## reconstructed variant of F-bearing amorphous Al2O3, recoil ejection of O from the surface, kick along the outward normal to the O atom, which has 2 O-Al bonds to the surface and lies 2.28 Å below the highest atom, 1.11 nm² cell at 0 K, one trajectory after a recoil of 10.96 eV
r2SCAN molecular dynamics results
remark: a learned potential made the glass
magnetic moment within the O's atomic spheres (at 4.78 fs): 0.00 μB
magnetic moment within the O's atomic spheres (at 10.21 fs): 0.00 μB
magnetic moment within the O's atomic spheres (at 15.92 fs): 0.00 μB
magnetic moment within the O's atomic spheres (at 25.48 fs): 1.20 μB
magnetic moment within the O's atomic spheres (at 38.09 fs): 1.34 μB
magnetic moment within the O's atomic spheres (at 57.62 fs): 1.46 μB